DFT results

cubic iridium (space group Fm-3m), dissolved Co by DFT (r2SCAN) (remark: this method missed its lab check on differences between solutes) -> activation energy for vacancy-mediated diffusion at equilibrium, referenced to the most stable site 4.05 eV